Simulation summary

According to r2SCAN, the interface between LaCu2 and 4H-SiC (000-1) has an interface energy of 1.39 J/m².
According to r2SCAN, NiSb on AlGaAs2(001) has an interface energy of 0.95 J/m².
According to r2SCAN, the interface between PtAl2 and AlGaN2 (0001) has an interface energy of 1.28 J/m².
At the r2SCAN level, the interface between VSn2 and AlGaN2 (10-10) shows an interface energy of 1.27 J/m².
At the r2SCAN level, ScRh on CdS(10-10) shows an interface energy of -0.48 J/m².
According to r2SCAN, the interface between Hf and diamond (110) has an interface energy of 2.01 J/m².
According to r2SCAN, the interface between Ca2N and GaN (10-10) has an interface energy of 0.42 J/m².
According to r2SCAN, the interface between HfNi2Si2 and BeTe (001) has an interface energy of 1.31 J/m².
At the r2SCAN level, the interface between YIn3 and 3C-SiC (001) shows an interface energy of 1.74 J/m².
According to r2SCAN, the interface between ZrRh3 and Cd2SeTe (110) has an interface energy of 0.74 J/m².
According to r2SCAN, ZrZn2 on ZnO(0001) has an interface energy of -1.78 J/m².
According to r2SCAN, La4Rh3 on AlGaAs2(001) has an interface energy of -0.91 J/m².
According to r2SCAN, the interface between ScPd3 and Si (111) has an interface energy of 0.13 J/m².
At the r2SCAN level, the interface between Sb and Ge (110) shows an interface energy of 0.44 J/m².
At the r2SCAN level, the interface between Zr2Ga and H-terminated diamond (001) shows an interface energy of 2.05 J/m².
According to r2SCAN, NbIr3 on BAs(110) has an interface energy of 1.66 J/m².
According to r2SCAN, the interface between V3Si and SiGe (110) has an interface energy of 0.87 J/m².
According to r2SCAN, Ti3SiC2 on InAs(001) has an interface energy of -0.77 J/m².
At the r2SCAN level, the interface between W5Si3 and BAs (001) shows an interface energy of 1.51 J/m².
According to r2SCAN, the interface between Al and AlP (110) has an interface energy of 1.22 J/m².
At the r2SCAN level, ScNi2 on AlGaN2(0001) shows an interface energy of 0.30 J/m².
At the r2SCAN level, Hf on GaN(0001) shows an interface energy of -2.72 J/m².
At the r2SCAN level, the interface between TiP and GaSb (001) shows an interface energy of 1.27 J/m².
At the r2SCAN level, the interface between LaSi2 and ZnSe (110) shows an interface energy of -0.29 J/m².